Within r2SCAN+rVV10, an N atom (in C2H8AlN2; bonded to 2 H and N; accepting an H bond from N) of the adsorbed product of the step N-AlEt2* + N2H4 → N-AlEt(NHNH2)* + C2H6 (earlier: AlEt3 monomer binds at N-H and loses Et as C2H6) on (10-10) surface of AlN with one NH2 group bound to each outermost aluminum atom and one hydrogen atom to each outermost nitrogen atom (θ = 1.08 nm⁻²) (remark: the product may have lower forms) is found to have a N–H bond length of 1.02 Å, a N–N bond length of 1.45 Å, a H···acceptor distance of the hydrogen bond accepted from N of 2.34 Å and a z − z(top heavy atom of the adsorbate-free surface) of 2.2 Å. An N atom (in Cl5H5HfN3Si2; bonded to H, Si and Hf) of the adsorbed product of the step Hf-N-H* + Si2Cl6 → Hf-N-Si(SiCl3)Cl2* + HCl (earlier: HfCl4 binds at N-H and loses Cl as HCl, then NH3 replaces the grafted group's Cl with NH2, releasing HCl (three times); SiCl3 = trichlorosilyl) on β-Si3N4(0001) (6.0 NH2/nm², 6.0 NH/nm²) (θ = 0.67 nm⁻²) was studied in r2SCAN+rVV10 (remark: the product may have lower forms), where its N–H bond length equals 1.01 Å, its N–Si bond length equals 1.70 Å, its N–Hf bond length equals 2.10 Å and its z − z(top heavy atom of the adsorbate-free surface) equals 1.9 Å.